DFT results

RbGeBrI<sub>2</sub> [Cm], +3.6% uniaxial strain along [001], other dimensions held / DFT (PBEsol) / nearest-neighbor distance averaged over all atoms 2.868 Å / min. Rb–1NN distance 3.705 Å / d<sub>max</sub> from Rb to its first coordination shell 4.182 Å
proustite (Ag<sub>3</sub>AsS<sub>3</sub>), -3.6% biaxial strain in the (0001) plane, other dimensions held / r2SCAN meta-GGA / nearest-neighbor distance averaged over all atoms 2.333 Å / min. Ag–1NN distance 2.412 Å / d<sub>max</sub> from Ag to its first coordination shell 2.430 Å